DFT results

Compound, Symmetry, Case, Theory, Remark, ³¹P isotropic hyperfine interaction a_iso [MHz], b(³¹P) (A∥ = a + 2b) [MHz]
MgO, Fm-3m, "P on O's site, charge 0, spin 1/2, about D3d symmetry, nucleus: P with 6 Mg at 2.31 Å, part of the defect and with the most spin", r2SCAN on HSE06 geometries, the isotropic part lacks core polarization, 56.6, 248